First-principles data

r²SCAN gives NpMnB4 (Cmmm) a density of 9.50 g/cm³, an energy above competing phases of -11 meV/atom, a cohesive energy of 5.97 eV/atom and a states at Fermi level of 0.32 per eV per atom.

r²SCAN gives CuNiTe2O8 (P21/c) a volume of 11.0 Å³/atom.

r²SCAN gives PbPd3S2Sb (R-3m) a net magnetic moment of 0.00 μB/atom.

HSE predicts that CaTiF6 (R-3) has a calculated band gap of 7.12 eV.